DFT results

cubic IrPSe [P2_13] by vdW-DF2 → m_e* 0.41 m_e